First-principles data

With r²SCAN+U, we obtain for PbMnO(BO3) in Pnma (at 600 K) a lattice thermal conductivity (κ_l) along [100] of 1.0 W/(m K), a κ_lat (b axis) of 2.0 W/(m K) and a c-axis lattice thermal conductivity of 1.6 W/(m K).
Calculations on Al4CO4 in Cmc21 (at 600 K) with DFT (r2SCAN) yield a lattice thermal conductivity (κ_l) along [100] of 24 W/(m K), a κ_lat (b axis) of 15 W/(m K) and a c-axis lattice thermal conductivity of 19 W/(m K).
With DFT (r2SCAN), we obtain for barium zinc vanadium oxide (BaZnV2O7) in P21/c, No. 14 (at 300 K) a lattice contribution to the thermal conductivity of 0.87 W/(m K), an isotopically pure lattice thermal conductivity of 0.88 W/(m K), a κ_lat (grain size 100 nm) of 0.84 W/(m K), a phonon thermal diffusivity D_ph of 0.40 mm²/s, a heat capacity at constant volume (C_v) of 2.19 MJ/(m³ K) and a heat-capacity-weighted phonon–phonon linewidth in per cent of frequency of 6.0.
Calculations on CdCu2SiSe2S2 in Fmm2, No. 42 (at 600 K) with DFT (r2SCAN) yield a lattice contribution to the thermal conductivity of 1.5 W/(m K), an isotopically pure lattice thermal conductivity of 1.5 W/(m K), a κ_lat (grain size 100 nm) of 1.0 W/(m K), a phonon thermal diffusivity D_ph of 0.78 mm²/s, a heat capacity at constant volume (C_v) of 1.95 MJ/(m³ K) and a heat-capacity-weighted phonon–phonon linewidth in per cent of frequency of 6.9.